Calculated properties

Task: estimate the BEEF-vdW result for ZnBi2Te [R3m, #160].
Answer: ΔE_f -0.15 eV/atom

Task: estimate the r2SCAN result for Ru3GaGe2 [P63/mmc, #194].
Answer: ΔE_f 0.02 eV/atom

Task: estimate the r2SCAN result for Rb2NbSeCl5 [I4mm].
Answer: ΔE_f -1.78 eV/atom

Task: estimate the PBEsol result for TiNi6Zn [P-6m2, #187].
Answer: ΔE_f -0.28 eV/atom

Q: What does PBEsol give for a sheet of Bi5P?
A: The ΔE_f is 0.24 eV/atom.

Task: estimate the r2SCAN+rVV10 result for LaCu2Ga2 [P4/nmm, #129].
Answer: ΔE_f -0.48 eV/atom

Task: estimate the PBEsol result for TiCoNiZn [F-43m, #216].
Answer: ΔE_f -0.38 eV/atom

Task: estimate the PBEsol result for Hf4CrC2Te [P-6m2].
Answer: ΔE_f -0.52 eV/atom

Q: What does PBEsol give for Cu4P3Se4 [P-1, #2]?
A: The ΔE_f is -0.14 eV/atom.

Task: estimate the MS0 result for Li3AcBi2 [P-3m1].
Answer: ΔE_f -0.77 eV/atom

Task: estimate the r2SCAN result for TiVMoGa4 [I-4m2].
Answer: ΔE_f -0.30 eV/atom

Q: What does rVV10 give for BaMn2Ge2 [I4/mmm, #139] (moments aligned ferromagnetically) (remark: doubtful: it includes the strain energy of another functional's geometry)?
A: The ΔE_f is -0.21 eV/atom.

Task: estimate the HSE06 result for Ti2VSn [P42/mmc, #131] (remark: doubtful: it includes the strain energy of another functional's geometry).
Answer: ΔE_f -0.38 eV/atom

Q: What does LDA give for C16H12O2Se9 [P-1, #2] (remark: doubtful: it includes the strain energy of another functional's geometry)?
A: The ΔE_f is 0.11 eV/atom.

Q: What does rev-vdW-DF2 give for Pt2MoS4Se2 [P-6m2]?
A: The ΔE_f is -0.15 eV/atom.

Task: estimate the PBEsol result for Ca2P2O7 [C2/m, #12].
Answer: ΔE_f -2.83 eV/atom
As measured, Ca2P2O7 (phase not stated) has a formation enthalpy of -3333.4 kJ/mol (298 K).

Task: estimate the r2SCAN+rVV10 result for Ni4AgGa [Cmmm, #65].
Answer: ΔE_f 0.03 eV/atom

Task: estimate the PBEsol result for Hf2CSe [P63/mmc].
Answer: ΔE_f -1.25 eV/atom

Q: What does HSE06 give for Fe3Co6Ni2Pd4 [Cm, #8] (ordered Cm structure with 67% unlike-atom pairs) (remark: doubtful: it includes the strain energy of another functional's geometry)?
A: The ΔE_f is -0.12 eV/atom.

Q: What does r2SCAN give for Ba4Sr6PdPt [Pmmm, #47] (remark: doubtful: it includes the strain energy of another functional's geometry)?
A: The ΔE_f is -0.28 eV/atom.

Q: What does r2SCAN give for Hf3VNi4 [P4/mmm, #123] (remark: doubtful)?
A: The ΔE_f is -0.29 eV/atom.

Q: What does r2SCAN+SOC give for NbSi7C3Ge5 [R3m] (remark: doubtful: it includes the strain energy of another functional's geometry)?
A: The ΔE_f is 0.31 eV/atom.

Q: What does HSE06 give for Rh2Al3 [P-3m1, #164]?
A: The ΔE_f is -1.01 eV/atom.

Task: estimate the HSE06 result for Ru3Al2B2 [Cmmm, #65].
Answer: ΔE_f -0.63 eV/atom

Q: What does MACE-MPA-0 (machine-learned potential) give for Pd7Ni3 [C2/m, #12]?
A: The ΔE_f is 0.03 eV/atom.

Q: What does r2SCAN give for Ca2Cu3AlGe4 [P-4m2, #115]?
A: The ΔE_f is -0.42 eV/atom.

Task: estimate the PET-OMat-S (machine-learned potential) result for Ni2PSb2Cl [P21, #4].
Answer: ΔE_f -0.25 eV/atom

Q: What does PBEsol give for BaLaBiZrO6 [R3]?
A: The ΔE_f is -2.81 eV/atom.

Q: What does GAM give for ScAl3S4F4 [P3m1] (remark: doubtful: it includes the strain energy of another functional's geometry)?
A: The ΔE_f is -1.81 eV/atom.

Q: What does PET-MAD-S 1.6 (machine-learned potential) give for Ga6AlP3As4 [Imm2, #44]?
A: The ΔE_f is -0.49 eV/atom.

Q: What does r2SCAN give for Nb2W7 [P-3m1, #164]?
A: The ΔE_f is -0.06 eV/atom.

Task: estimate the rMS-RPBEl result for CaAgTeCl [R-3m, #166] (remark: doubtful: it includes the strain energy of another functional's geometry).
Answer: ΔE_f -1.28 eV/atom